{"compound": "diamond-cubic Ge", "system": "substitutional selenium dopant (Se_{Ge}), uncharged", "method": "r²SCAN + T-matrix", "remark": "not checked against measurements; rough, as its electronic state depends on the k-points; sensitive to a small gap between the defect's levels", "lowest resonant phonon-scattering frequency, sharp or broad, from the scattering phase shifts [THz]": 4.6}
{"compound": "4H-SiC", "system": "cobalt at the silicon position (Co_{Si}), polytype 4H, h site of the Si sublattice, defect charge +1", "method": "r²SCAN + T-matrix", "remark": "not checked against measurements; the defect's scattering is probably a little low; a charged defect's resonance can depend on the cell's size", "lowest resonant phonon-scattering frequency, sharp or broad, from the scattering phase shifts [THz]": 7.0}
{"compound": "β-Ga2O3", "space_group": "C2/m", "system": "interstitial Li, charge +1", "method": "r²SCAN + T-matrix", "remark": "not checked against measurements; the defect's scattering is probably a little low; a charged defect's resonance can depend on the cell's size", "lowest resonant phonon-scattering frequency, sharp or broad, from the scattering phase shifts [THz]": 2.7}
{"compound": "baddeleyite-type HfO2", "system": "tungsten at the hafnium position (W_{Hf}), charge state +2", "method": "PBEsol (partly with r²SCAN force constants) + T-matrix", "remark": "not checked against measurements; the defect's scattering is probably a little low; a charged defect's resonance can depend on the cell's size; the change in the bonds probably reaches beyond the atoms calculated; the host's anharmonic force constants fit less well than usual", "lowest resonant phonon-scattering frequency, sharp or broad, from the scattering phase shifts [THz]": 7.8}